Computed values

With perturbation theory (r2SCAN), we obtain for NaCu3TiSe4 [Cm] an electronic permittivity, as AMSET was given it of 7.5.
With r2SCAN+U, we obtain for triclinic AgNi2TeO6 [P1] a net moment of 0.10 μB per atom.
With r2SCAN+rVV10, we obtain for CdZnSe2 [I-42d] (temperature: 300) a lattice thermal conductivity in its best direction at 300 K by the Boltzmann equation in r2SCAN of 5.77 W/(m K), a mean lattice thermal conductivity with one isotope of each element at 300 K by the Boltzmann equation in r2SCAN of 5.67 W/(m K), a share of the heat-carrying phonons' scattering that is by four-phonon collisions at 300 K by the Boltzmann equation in r2SCAN of 18.4 %, a free path beyond which half of the heat is carried at 300 K by the Boltzmann equation in r2SCAN of 142.5 nm, a lattice thermal conductivity along a at 300 K by the Boltzmann equation in r2SCAN of 5.77 W/(m K) and a lattice thermal conductivity along b at 300 K by the Boltzmann equation in r2SCAN of 5.77 W/(m K).
With r2SCAN+rVV10, we obtain for the (0 0 1) facet of monoclinic Ti2TeO6 [C2] a surface energy of 0.75 J/m².
With r2SCAN, we obtain for LiGaGe2As4 [I-42m] a volume of 22.6 Å³ per atom.
With HSEsol, we obtain for TiV2O6 [Amm2] (remark: the magnetic order is undecided) a net moment of 0.00 μB per atom.
With r2SCAN+U with independent particles and r2SCAN+U's gap, where absorption reaches 1 per μm, we obtain for orthorhombic CrVO4 [Pnc2] (remark: by direct transitions alone, 0.28 eV above the indirect gap) a photon energy at which absorption reaches 1 per μm of 1.13 eV.
With r2SCAN, for the best-conducting or the mean polarisation, we obtain for L12 LuAl3 [Pm-3m] (remark: above a zero of ε1 at 1.13 eV that is too damped to count) an energy of the lowest plasmon for the best-conducting or the mean polarisation of 15.76 eV.
Calculations on the (1 0 -2) facet of monoclinic ScWB4 [P2/m] with r2SCAN yield a work function of 4.28 eV.
With r2SCAN, we obtain for monoclinic Gd2O3 [C2/m] a density of 8.34 g/cm³, an energy above competing phases of 31 meV/atom and a cohesive energy of 7.00 eV/atom. Experimentally, Gd2O3 (body-centred cubic, Ia-3) has a density of 7.407 g/cm³ (288 K).
Calculations on rhombohedral Ba3TiRuO6 [R-3c] with PBEsol yield a bulk modulus of 123 GPa.
Calculations on rhombohedral La2CuAlO6 [R-3] with r2SCAN+U yield a net moment of 0.00 μB per atom.